Computed values

AgIn2AsS2 (I-4m2), Te substituting for As, 1 in 5 by DFT-PBEsol → ΔE_sub 0.48 eV
Ta2CoAl3 (R-3m), Ti substituting for Ta, 1 in 8 by DFT-PBEsol → ΔE_sub 0.01 eV
CrZnSnSe4 (Imma, #74), gallium-on-tin substitution, site fraction 1/4 by DFT-HSE06 → ΔE_sub -0.91 eV
GaPt7Ca2Si3 (I-4m2, #119), hafnium-on-calcium substitution, site fraction 1/4 by r2SCAN-L (remark: doubtful: it includes the strain energy of another functional's geometry) → ΔE_sub 0.96 eV
In6PAs5 (R3, #146), germanium-on-arsenic substitution (site 2 of 3), site fraction 1/20 by MS-B86bl (remark: doubtful: it includes the strain energy of another functional's geometry) → ΔE_sub 1.31 eV
Zn2MgTe3 (P21, #4), cadmium-on-zinc substitution (site 1 of 2), site fraction 1/8 by DFT-r2SCAN → ΔE_sub 0.03 eV
SrSnO3 (C2221), Cl substituting for O (site 1 of 4), 1 in 24 by rVV10 (remark: doubtful: it includes the strain energy of another functional's geometry) → ΔE_sub 2.80 eV
V2Ru (I4/mmm), Pd substituting for Ru, 1 in 9 by DFT-HSE06 (remark: doubtful: it includes the strain energy of another functional's geometry) → ΔE_sub 1.68 eV
brownmillerite-type In2Sr2O5, aluminum-on-indium substitution (6-fold site), site fraction 1/8 by SevenNet-0 (machine-learned potential) → ΔE_sub -3.26 eV
antiperovskite SnY3C, indium-on-tin substitution, site fraction 1/8 by MACE-MPA-0 (machine-learned potential) → ΔE_sub 0.49 eV
magnesium orthovanadate (Mg3V2O8) (Cmce, #64), calcium-on-magnesium substitution (site 2 of 2), site fraction 1/6 by DFT-PBEsol → ΔE_sub -0.55 eV
Bi6AuPd3Sb2 (R-3, #148), silver-on-gold substitution, site fraction 1/4 by MACE-MPA-0 (machine-learned potential) → ΔE_sub 0.52 eV